First-principles data

Crystal & Symmetry & Method & Result \\
\hline
cubic CaZn$_{2}$In & Fm$\bar{3}$m, cubic & r2SCAN & interband part of Im ε(ω) at a photon energy of 3 eV 13; interband part of Im ε(ω) at a photon energy of 5 eV 4.6 \\
rhombohedral FrPaBr$_{6}$ & R$\bar{3}$m, rhombohedral & r2SCAN+rVV10 & pressure derivative of the band gap -34.3 meV/GPa; calculated band gap volume deformation potential 0.41 eV; calculated a$_{V}$ (lowest direct gap) 0.41 eV; bulk modulus 11.9 GPa \\
YbSc2Bi & Cmcm & r2SCAN+rVV10 & number of electrons outside the atoms per formula unit 0.49 \\
rhombohedral BaNiRhZn & R3m, rhombohedral & r2SCAN & n(Ba 5p) per atom summed over filled states 6.0; occupied Ba 5p band centre relative to E$_{F}$ -13.86 eV; n(Ni 3d) per atom summed over filled states 9.0; occupied Ni 3d band centre relative to E$_{F}$ -1.65 eV; n(Rh 4d) per atom summed over filled states 8.8; occupied Rh 4d band centre relative to E$_{F}$ -2.30 eV \\